formula  symmetry  method  result
LaLuO3  R-3c  DFT-r2SCAN  ρ_calc 8.15 g/cm^3
Ag2GeSiTe4  Fmm2  r2SCAN+rVV10  modulus of rigidity 14.4 GPa; Young's modulus (Y) 38.6 GPa; ν 0.34; ρ_calc 5.74 g/cm^3; bulk modulus of elasticity 37.1 GPa; AU 1.5